Computed values

- Mg diffusion along the Rh(111)/N-terminated TiN(111) coincidence interface, matched at 16:13 surface cells, rotated by 13.9°, TiN strained by -0.4% and -0.4%: RPBE (remark: the same calculation in r2SCAN missed its lab check; an idealized interface) Mg_Rh–V_Rh pair migration barrier along [$\bar{1}$01] 1.73 eV, Mg_Rh–V_Rh pair migration barrier along [1$\bar{2}$1] 1.73 eV